Computed values

otherwise clean AlN(10-10), reaction NH3(g) + Cl* → NH2* + HCl(g) (exchange with a surface group; the molecule's H atom bonds to the surface group's Cl atom, and the rest of the molecule stays on the surface) at a surface Al atom, a neighbouring N bears H, 1.23 nm² cell
functional: r²SCAN+rVV10
saddle-point distance R(H···Cl) of the bond formed in the reaction: 1.38 Å
TS bond length of the scissile N-H bond: 1.99 Å
TS bond length of the scissile Al-Cl bond: 2.64 Å

an O vacancy near the interface of SiO2 on GaN(1-100), 0.7 Å into the amorphous SiO2 from interface 1, at a site bonded to 1 Ga + 1 Si
functional: HSE
remark: one site in one model
total spin moment in charge state 0: 0.00 μ_B
minimum Si-Ga distance across the vacancy (q = 0): 2.40 Å